First-principles data

formula & symmetry & case & method & remark & computed smallest direct gap [eV] \\
\hline
Cd4SSeTe2 & P-42m & - & evGW@r2SCAN & - & 1.421 \\
CsRb3H4Po4 & Imm2 & - & hybrid DFT (HSE06) & doubtful & 0.638 \\
gold aluminum sulfide AuAlS2 & R-3m & ε_biax = +2% in the (0001) plane & mBJ & - & 2.740 \\
magnesium zirconium titanium oxide Mg2ZrTiO6 & C2/m & - & r2SCAN0 & - & 4.939 \\